## Al adatom on Al-terminated D023 Al3Zr(001), unreconstructed surface, lowest-energy termination
DFT (r2SCAN) results
remark: not checked against measurements; this ideal face wouldn't be stable in equilibrium
ΔE_f^eff vs. stoichiometric bulk at 300 °C: 0.14 eV

## orthorhombic TiSi₂ (space group Cmcm, No. 63), Si vacancy (V_Si)
DFT (r2SCAN) results
remark: this method missed its lab check on diffusion in compounds
defect formation energy (effective), E_f^eff, for the on-stoichiometry crystal at 300 °C: 0.90 eV

## aluminum vacancy on a D022-structured Al₃Nb surface with (103) orientation and an outermost Al layer, unreconstructed surface, lowest-energy termination
DFT (PBEsol) results
remark: not checked against measurements; uses lower magnetic states in which it wasn't relaxed; this ideal face wouldn't be stable in equilibrium
ΔE_f^eff vs. stoichiometric bulk at 300 °C: 0.23 eV

## surface Al vacancy on Al-terminated Ru₂Al₃(101) (Os₂Al₃ structure), unreconstructed surface, lowest-energy termination
DFT (PBEsol) results
remark: not checked against measurements; this ideal face wouldn't be stable in equilibrium; uses lower magnetic states in which it wasn't relaxed
ΔE_f^eff vs. stoichiometric bulk at 300 °C: 1.02 eV

## La vacancy on Al/La-terminated C15 Al2La(111), top atoms rearranged into the most stable geometry found in the bulk-terminated surface cell
DFT (PBEsol) results
remark: not checked against measurements; a lower form of the defect may exist
ΔE_f^eff vs. stoichiometric bulk at 300 °C: 1.62 eV

## hexagonal NbSi₂ (space group P6₂22, No. 180), V_Nb–V_Si complex
DFT (r2SCAN) results
remark: this method missed its lab check on diffusion in compounds
defect formation energy (effective), E_f^eff, for the on-stoichiometry crystal at 300 °C: 4.60 eV

## the Si adatom on Si-terminated fluorite CoSi2(311), ideal cut, lowest-energy termination
DFT (PBEsol) results
remark: not checked against measurements; this ideal face wouldn't be stable in equilibrium
ΔE_f^eff vs. stoichiometric bulk at 300 °C: -0.39 eV

## Al2Ca (space group Fd-3m), Al vacancy
DFT (r2SCAN) results
remark: this method missed its lab check on diffusion in compounds
defect formation energy (effective), E_f^eff, for the on-stoichiometry crystal at 300 °C: 1.34 eV

## orthorhombic CaSi (space group Cmcm, No. 63), Si self-interstitial (Siᵢ)
DFT (PBEsol) results
remark: not checked against measurements
defect formation energy (effective), E_f^eff, for the on-stoichiometry crystal at 300 °C: 2.44 eV